In2AlGaO6 (space group Cm) was studied in DFT-LDA, where its formation energy per atom equals -2.24 eV/atom.
Within rVV10, rock-salt zirconium nitride (remark: doubtful: it includes the strain energy of another functional's geometry) is found to have a formation energy per atom of -1.78 eV/atom. Experiment gives it a formation enthalpy of -87 kcal/mol (298 K).
Within DFT-LDA, GaAlO3 (space group #161) (remark: doubtful: it includes the strain energy of another functional's geometry) is found to have a formation energy per atom of -2.87 eV/atom.
Within WC, NiPd3Pt2Si3 (space group #38) (remark: doubtful: it includes the strain energy of another functional's geometry) is found to have a formation energy per atom of -0.71 eV/atom.